Relaxed structures from a DFT study of B on Si's site next to Ga on Si's site in SiC (P63mc); 4H polytype, on the hexagonal site of Si and the hexagonal site of Si

They can include metastable forms, forms that only their symmetry keeps from distorting, and reference structures, such as a clean host or a free molecule. Many lattices were held, and may come from another functional. Learned potentials proposed many of the starting structures, and made any amorphous part.

A supercell with the defect (1 B, 80 C, 1 Ga and 78 Si atoms, charge -1, net moment 1 μB), relaxed in HSE06:
160
Lattice="-6.1558 10.6622 0 7.6948 -2.6655 -10.0772 -12.3116 -5.3311 0" pbc="T T T"
Si -3.112 -5.349 -10.063
Si -0.013 -5.333 -10.073
Si 4.622 -2.663 -10.074
Si -9.235 0.007 -10.074
Si 3.086 0.001 -10.073
Si 4.617 2.664 -10.075
Si 0 5.337 -10.074
Si -4.616 -7.974 -10.043
Si -6.135 -5.342 -10.034
C -3.221 -5.57 -8.193
C -7.705 -2.672 -8.187
C 1.559 -2.665 -8.187
C 4.622 -2.662 -8.188
C -4.708 -2.633 -8.238
C -1.457 -2.635 -8.228
C -9.239 0.016 -8.185
C -6.163 0.008 -8.192
C -3.076 -0.005 -8.188
C 0.014 0.01 -8.188
C 3.098 0.001 -8.185
C -7.691 2.657 -8.193
C -4.616 2.666 -8.188
C -1.538 2.67 -8.187
C 1.536 2.673 -8.187
C -10.769 2.755 -8.157
C -6.181 5.33 -8.182
C -3.085 5.333 -8.186
C 0.004 5.349 -8.185
C -6.059 -5.386 -8.144
Si -6.149 -3.581 -7.565
Si 0.008 -3.544 -7.564
Si -7.699 -0.889 -7.559
Si -4.626 -0.895 -7.563
Si -1.526 -0.895 -7.565
Si 1.554 -0.888 -7.559
Si 4.664 -0.884 -7.56
Si -9.253 1.814 -7.556
Si -6.154 1.779 -7.555
Si -3.078 1.775 -7.559
Si 0.002 1.782 -7.559
Si 3.076 1.778 -7.561
Si -4.63 4.444 -7.557
Si -1.539 4.452 -7.558
Si 1.537 4.453 -7.559
Si -3.068 7.113 -7.558
Si 0.019 7.149 -7.557
B -4.632 -6.194 -7.543
Ga -3.092 -3.53 -7.532
Si -7.731 4.435 -7.541
C -10.775 4.446 -5.78
C -7.696 -6.22 -5.665
C -9.237 -3.553 -5.663
C -6.158 -3.551 -5.663
C -10.775 -0.886 -5.663
C -7.697 -0.888 -5.662
C -4.618 -0.895 -5.665
C -1.539 -0.895 -5.664
C 1.54 -0.888 -5.663
C -12.314 1.781 -5.664
C -9.233 1.779 -5.662
C -6.156 1.776 -5.661
C -3.079 1.775 -5.663
C -0.002 1.777 -5.663
C -7.698 4.441 -5.655
C -4.621 4.441 -5.662
C -1.541 4.444 -5.663
C -6.156 7.108 -5.662
C -3.079 7.108 -5.66
C -3.079 -3.562 -5.555
Si -6.131 -5.342 -5.08
Si -10.773 2.7 -5.079
Si -9.263 5.317 -5.055
Si -7.692 -2.667 -5.042
Si -4.618 -2.675 -5.024
Si -1.542 -2.674 -5.023
Si -12.312 0.008 -5.043
Si -9.234 0.005 -5.041
Si -6.154 -0.004 -5.042
Si -3.077 -0.006 -5.043
Si -0.002 -0.003 -5.043
Si 3.084 0 -5.046
Si -13.848 2.672 -5.044
Si -7.698 2.667 -5.039
Si -4.617 2.665 -5.038
Si -1.54 2.666 -5.041
Si 1.539 2.668 -5.041
Si -6.162 5.333 -5.041
Si -3.081 5.332 -5.04
Si -4.619 7.998 -5.04
C -9.232 -5.331 -3.155
C -10.776 -2.666 -3.152
C -12.314 0.002 -3.154
C -6.154 -0.002 -3.152
C -0.001 0 -3.153
C -13.851 2.668 -3.155
C -10.772 2.672 -3.168
C -1.54 2.665 -3.152
C -12.306 5.328 -3.168
C -3.082 5.328 -3.15
C -7.7 -2.664 -3.147
C -4.627 -2.662 -3.132
C -9.234 -0.002 -3.149
C -3.077 -0.002 -3.15
C -7.693 2.665 -3.15
C -4.614 2.665 -3.146
C -9.241 5.316 -3.147
C -6.158 5.331 -3.148
C -7.687 8.001 -3.13
C -4.618 7.999 -3.146
Si -10.772 -4.445 -2.528
Si -7.688 -4.445 -2.53
Si -12.314 -1.776 -2.519
Si -9.241 -1.78 -2.511
Si -6.161 -1.777 -2.511
Si -3.079 -1.778 -2.515
Si -13.855 0.893 -2.528
Si -10.774 0.896 -2.529
Si -7.69 0.89 -2.525
Si -4.615 0.887 -2.519
Si -1.537 0.889 -2.515
Si -15.388 3.555 -2.523
Si -12.307 3.557 -2.53
Si -9.236 3.551 -2.519
Si -6.154 3.555 -2.519
Si -3.072 3.552 -2.51
Si -10.773 6.215 -2.523
Si -7.702 6.217 -2.522
Si -4.619 6.221 -2.518
Si -6.153 8.892 -2.506
C -10.773 -4.453 -0.64
C -12.317 -1.774 -0.629
C -9.251 -1.784 -0.607
C -6.164 -1.776 -0.615
C -13.862 0.896 -0.643
C -10.773 0.89 -0.63
C -7.685 0.891 -0.638
C -4.612 0.889 -0.624
C -1.536 0.89 -0.623
C -15.389 3.557 -0.627
C -12.309 3.554 -0.628
C -9.231 3.551 -0.62
C -6.15 3.557 -0.622
C -3.065 3.55 -0.61
C -13.848 6.219 -0.628
C -10.774 6.219 -0.622
C -7.696 6.222 -0.622
C -4.618 6.224 -0.621
C -9.236 8.887 -0.618
C -6.154 8.899 -0.607
Si -12.327 0.005 -0.011
Si -9.226 0.004 -0.003
Si -6.154 0.002 0.001
Si -13.852 2.665 -0.008
Si -10.772 2.661 -0.002
Si -7.69 2.663 -0.002
Si -15.391 5.333 -0.006
Si -12.313 5.329 -0.003
Si -9.235 5.33 -0.002
Si -6.157 5.334 0
Si -10.777 7.997 0
